formula, system, method, remark, defect-induced initial-state Zn 2p core-level shift for one atom 3.5 Å from the defect center [eV], defect-induced initial-state O 1s core-level shift for one atom 3.6 Å from the defect center [eV], "defect-induced O 1s BE shift without final-state effects (one atom 3.7 Å from the defect center, lower signed value of the 2 site types there) [eV]", initial-state contribution to the defect-induced O 1s binding-energy shift ΔEB of an individual atom 3.7 Å from the defect center (algebraically higher of 2 distinct shifts at that distance) [eV]
a-Al₂O₃-coated a-InGaZnO₄, "O vacancy with added S (charge +6; 2.3 Å into the amorphous InGaZnO4 from the interface; nearest its centre are S at 0.0 Å, O at 1.5 Å and O at 1.5 Å) in a stack", PBEsol on HSE06 geometries, atoms' shifts narrowly missed their lab check; one small model of the interface; includes a wider rearrangement of the stack; an unsure alignment; atoms move off their sites; the passivant doesn't stay bonded at the defect, 0.83, 1.42, 1.03, 1.35